1. ZrMoGe (001) (Pnma, orthorhombic), 8.3 Å thick film: hybrid DFT (HSE06) calculated bandgap energy 0.00 eV
2. VSn2S2Se4 (Cm): HSE06+D3(BJ) calculated bandgap energy 0.00 eV